V_O near the interface of HfO$_{2}$/SiO$_{2}$ on Si$_{0.75}$Ge$_{0.25}$(001) pseudomorphically strained to Si, 0.3 Å into the Si0.75Ge0.25 from interface 1, the upper (001) face of Si0.75Ge0.25 against SiO2, total charge 0, reaction: Si-Si + H2S → Si-SH + H-Si / r2SCAN+rVV10 (remark: one path at one site in one model; an end point may not be fully relaxed; not checked against measurements) / relative energy of the initial state (zero: separated neutral site and H$_{2}$S gas molecule) -1.31 eV